When a neutral Be atom on Ga's site in clean GaN(0001)-(2×2) surface with Ga adatoms (in-plane supercell area 1.05 nm²) is calculated with rev-vdW-DF2//r²SCAN+rVV10 (remark: r2SCAN+rVV10 missed its lab check; includes a rearrangement of the surface; the polar slab has an unscreened field), the segregation energy from the fifth atomic layer to the top atomic layer (a site that bears an adatom) (negative if favourable) is -0.78 eV.